First-principles data

r2SCAN+rVV10 run on frankdicksonite (barium difluoride) finished: heat of formation = -4.22 eV/atom; vs expt.: formation enthalpy -1207.1 kJ/mol (298 K)
r²SCAN run on V4Pd5 (space group Immm) finished: heat of formation = -0.26 eV/atom
HSE run on triclinic InP3O9 (indium metaphosphate) (space group P-1) finished: computed smallest valence-to-conduction band separation at the same k-point = 6.80 eV, theoretical density = 2.88 g/cc, E_compound − E_competing phases = -84 meV per atom; vs expt.: InP3O9 (monoclinic, Cc): density 3.41 g/cm³ (experimental density)
GGA-PBEsol run on trigonal Hf3OsCu2(0001) slab (space group P-3m1) finished: surface energy = 2.00 J m-2